DFT results

post-reaction complex for the gas-phase ligand metathesis SiHCl3 + AlI3 → SiCl3I + AlHI2, singlet state by PBE0-D3(BJ)//ωB97X-D3(BJ) (remark: not checked against measurements) -> enthalpy at 298 K relative to the separated reactants 71.9 kJ/mol